Calculated properties

Q: What does r2SCAN+rVV10 give for butylphosphonic acid adsorbed on amorphous Al2O3 film surface with an areal OH density of 7.2/nm² (1.11 nm² surface unit cell) (remark: one patch of a glass that a learned potential made; the slab has a lower form)?
A: The shortest distance from the molecule's O to the surface's Al is 1.85 Å, the shortest distance from the molecule's H to the surface's O is 1.35 Å, the shortest distance from the molecule's O to the surface's H is 1.85 Å, the largest O-H bond stretch on adsorption is 15 % and the total Bader charge of the adsorbed molecule is -0.11 e.